S on O's site in monoclinic HfO2 (P21/c) (charge +1, spin 1/2, on the O site with 3 Hf at a mean 2.08 Å, about C1 symmetry, nucleus: Hf with 6 O at 2.05 to 2.25 Å and 1 S at 2.43 Å, 2.43 Å from the atom with the most spin) was studied in HSE06 (remark: this charge is never the stable one; the isotropic part lacks core polarization), where its ¹⁷⁷Hf Fermi contact hyperfine interaction equals 7.80 MHz and its b(¹⁷⁷Hf) in A∥ = a + 2b equals 3.09 MHz.